First-principles data

gas-phase dissociative ionization e⁻ + AlH2(OEt) → AlH2⁺ + OEt + 2 e⁻ | B2GP-PLYP-D3(BJ)//ωB97X-D3(BJ) (remark: not checked against measurements; a structure keeps a stray imaginary mode) | Eth (thermochemical, 0 K) 12.02 eV
gas-phase dissociative electron attachment e⁻ + ZnCl2(NMe3) → ZnCl(NMe3)⁻ (as loosely held pieces) + Cl | B2GP-PLYP-D3(BJ)//ωB97X-D3(BJ) (remark: not checked against measurements) | Eth (thermochemical, 0 K) 3.13 eV
gas-phase ion-pair formation e⁻ + GaCl2(NEt2) → GaCl2⁻ + NEt2⁺ (rearranged) + e⁻ | r2SCAN-D4//ωB97X-D3(BJ) (remark: not checked against measurements) | Eth (thermochemical, 0 K) 5.19 eV
dissociative electron ionisation of an isolated RhH(CO)3 molecule giving neutral Rh(CO)3, H⁺ and 2 outgoing electrons | r2SCAN-D4//ωB97X-D3(BJ) (remark: not checked against measurements) | Eth (thermochemical, 0 K) 16.56 eV
gas-phase dissociative electron attachment e⁻ + ZrF4(NMe3) → ZrF3(NMe3) + F⁻ | PBE0-D3(BJ)//ωB97X-D3(BJ) (remark: not checked against measurements) | Eth (thermochemical, 0 K) 3.39 eV
the gas-phase dissociative ionization e⁻ + Ti(O)H → TiH⁺ + O + 2 e⁻ | r2SCAN-D4//ωB97X-D3(BJ) (remark: not checked against measurements) | Eth (thermochemical, 0 K) 13.89 eV
gas-phase dissociative electron attachment e⁻ + Ta(NtBu)Br → TaBr + NtBu⁻ | ωB97M-V//ωB97X-D3(BJ) (remark: not checked against measurements; includes a large, rough spin-orbit shift; a ground state's spin is unsure; spin-contaminated) | Eth (thermochemical, 0 K) 5.54 eV
the gas-phase dissociative electron attachment e⁻ + BiBr3 → BiBr2⁻ + Br | B2GP-PLYP-D3(BJ)//ωB97X-D3(BJ) (remark: not checked against measurements) | Eth (thermochemical, 0 K) 0.10 eV
gas-phase dissociative electron attachment e⁻ + MoO2Cl(OtBu) → MoO2Cl + OtBu⁻ | PBE0-D3(BJ)//ωB97X-D3(BJ) (remark: not checked against measurements) | Eth (thermochemical, 0 K) 2.61 eV
gas-phase dissociative ionization e⁻ + Ni(EtCp)2 → Ni(EtCp)⁺ + EtCp + 2 e⁻ | ωB97M-V//ωB97X-D3(BJ) (remark: not checked against measurements; a ground state's spin is unsure) | Eth (thermochemical, 0 K) 10.13 eV
gas-phase dissociative ionization e⁻ + MoO2Cl2(SMe2) → MoO2Cl2⁺ + Me2S + 2 e⁻ | ωB97M-V//ωB97X-D3(BJ) (remark: not checked against measurements) | Eth (thermochemical, 0 K) 12.22 eV
gas-phase DI process e⁻ + TaO(OH)3 → 2e⁻ + TaO(OH)2⁺ + OH | ωB97M-V//ωB97X-D3(BJ) (remark: not checked against measurements) | Eth (thermochemical, 0 K) 13.28 eV
the gas-phase dissociative electron attachment e⁻ + WF5(NEt2) → WF4(NEt2)⁻ + F | B2GP-PLYP-D3(BJ)//ωB97X-D3(BJ) (remark: not checked against measurements) | Eth (thermochemical, 0 K) 3.22 eV
the gas-phase ion-pair formation e⁻ + SiMe3(NH2) → SiMe3⁺ + NH2⁻ + e⁻ | r2SCAN-D4//ωB97X-D3(BJ) (remark: not checked against measurements) | Eth (thermochemical, 0 K) 10.10 eV
Br-atom loss on electron ionization of gaseous NbOBr3 (products: NbOBr2⁺ + Br + 2 e⁻) | CCSD(T)//ωB97X-D3(BJ) (remark: not checked against measurements; some of this molecule's thresholds have a large triples correction) | Eth (thermochemical, 0 K) 12.26 eV
electron-impact dissociative attachment of CF3OCH3 gas forming CF3OCH2 and H⁻, parent molecule: methyl trifluoromethyl ether | CCSD(T)//ωB97X-D3(BJ) (remark: not checked against measurements) | Eth (thermochemical, 0 K) 3.56 eV
process e⁻ + SiF3(NCO) → SiF3⁻ + NCO (DEA, gas phase) | ωB97M-V//ωB97X-D3(BJ) (remark: not checked against measurements) | Eth (thermochemical, 0 K) 2.98 eV
the gas-phase dissociative ionization e⁻ + BCl3(PMe3) → BCl2(PMe3) + Cl⁺ + 2 e⁻ | r2SCAN-D4//ωB97X-D3(BJ) (remark: not checked against measurements) | Eth (thermochemical, 0 K) 17.51 eV
electron-impact dissociative attachment of BF2Br gas forming BF2 and Br⁻ | B2GP-PLYP-D3(BJ)//ωB97X-D3(BJ) (remark: not checked against measurements) | Eth (thermochemical, 0 K) 1.08 eV
gas-phase dissociative ionization e⁻ + BMe2(OAc) → BMe(OAc) + CH3⁺ + 2 e⁻ | CCSD(T)//ωB97X-D3(BJ) (remark: not checked against measurements) | Eth (thermochemical, 0 K) 13.31 eV
the gas-phase ion-pair formation e⁻ + WCl5(C2H4) → WCl5⁻ + C2H4⁺ + e⁻ | PBE0-D3(BJ)//ωB97X-D3(BJ) (remark: not checked against measurements) | Eth (thermochemical, 0 K) 7.27 eV
gas-phase ion-pair formation e⁻ + AlMe3(NH3) → AlMe2(NH3)⁺ + CH3⁻ + e⁻ | r2SCAN-D4//ωB97X-D3(BJ) (remark: not checked against measurements) | Eth (thermochemical, 0 K) 8.51 eV
Cl-atom loss on electron ionization of gaseous IrCl2 (products: IrCl⁺ + Cl + 2 e⁻) | r2SCAN-D4//ωB97X-D3(BJ) (remark: not checked against measurements) | Eth (thermochemical, 0 K) 13.23 eV
gas-phase dissociative electron attachment e⁻ + Mo(NtBu)2(NMe2) → Mo(NtBu)2⁻ + NMe2 | B2GP-PLYP-D3(BJ)//ωB97X-D3(BJ) (remark: not checked against measurements) | Eth (thermochemical, 0 K) 2.73 eV